Simulation summary

According to HSE06 hybrid DFT, Si2C3H6Cl4 in P-1 has a computed Eg^dir of 6.64 eV and a computed band gap with SOC of 6.58 eV. According to r2SCAN meta-GGA, Zr3WFe8 in R3m has a magnetic moment at the W site of 0.24 Bohr magnetons.